{"formula": "PtAu₄Ag", "sg": "Cmc2₁", "case": "(010)-oriented surface, film thickness 7.4 Å", "xc": "DFT (r2SCAN)", "remark": "doubtful: the cells may differ in a second way, such as a distortion that only some of them made, so their differences needn't come from the stated change", "E_vac − EF [eV]": 5.12}
{"formula": "TiTa5", "sg": "P21/m", "case": "(001) surface, 16.0 Å film", "xc": "DFT-PBEsol", "E_vac − EF [eV]": 4.01}
{"formula": "Ca₃Pt₄Ga₂", "sg": "C2/m", "case": "(010)-oriented surface, film thickness 6.4 Å", "xc": "WC", "E_vac − EF [eV]": 3.45}
{"formula": "Ca2Pt2Sn", "sg": "Immm", "case": "(100) surface, 4.4 Å film", "xc": "hybrid DFT (HSE06)", "E_vac − EF [eV]": 3.28}
{"formula": "Mn₂Rh₃Sb", "sg": "P-3m1", "case": "(10-10)-oriented surface, film thickness 15.0 Å", "xc": "DFT-PBEsol", "E_vac − EF [eV]": 4.22}
{"formula": "U₂BiN₂", "sg": "I4/mmm", "case": "(101)-oriented surface, film thickness 7.4 Å", "xc": "DFT (r2SCAN)", "remark": "doubtful: the smearing may have much effect on the result", "E_vac − EF [eV]": 2.67}
{"formula": "CaMgLa₂", "sg": "P4/mmm", "case": "(110)-oriented surface, film thickness 14.1 Å", "xc": "HSE03+SOC", "E_vac − EF [eV]": 2.87}
{"formula": "Nb2CuAl3", "sg": "P63/mmc", "case": "(10-10) surface, 4.4 Å film", "xc": "r2SCAN+rVV10", "remark": "doubtful: the k-mesh, or the interpolation on it, may be too coarse", "E_vac − EF [eV]": 4.29}
{"formula": "K₂NaZnF₆", "sg": "Fm-3m", "case": "(110)-oriented surface, film thickness 5.9 Å", "xc": "DFT (r2SCAN)", "E_vac − EF [eV]": 7.64}
{"formula": "Ta₅Mo₃", "sg": "P4/mmm", "case": "(110)-oriented surface, film thickness 4.5 Å", "xc": "DFT (r2SCAN)", "E_vac − EF [eV]": 4.59}
{"formula": "LaPt", "case": "(110) surface slab, thickness ≈ 13 Å, Sm substituted for the outermost La", "xc": "DFT (r2SCAN)", "E_vac − EF [eV]": 3.16}
{"formula": "NiAu₂Zn", "sg": "P4mm", "case": "(110)-oriented surface, film thickness 6.0 Å", "xc": "hybrid DFT (HSE06)", "remark": "doubtful", "E_vac − EF [eV]": 4.87}
{"formula": "Rb₂Pd₃S₄", "sg": "Fddd", "case": "(010)-oriented surface, film thickness 10.7 Å", "xc": "r2SCAN+rVV10", "E_vac − EF [eV]": 4.25}
{"formula": "BaAgGaGe₂", "sg": "I-4m2", "case": "(100)-oriented surface, film thickness 9.2 Å", "xc": "TM", "E_vac − EF [eV]": 3.38}
{"formula": "Fe₅PtPd₃Ni", "sg": "P4mm", "case": "(110)-oriented surface, film thickness 5.6 Å", "xc": "hybrid DFT (HSE06)", "E_vac − EF [eV]": 4.46}
{"formula": "SrYPt2P2", "sg": "P-3m1", "case": "(11-20) surface, 6.1 Å film", "xc": "DFT (LDA)", "E_vac − EF [eV]": 3.95}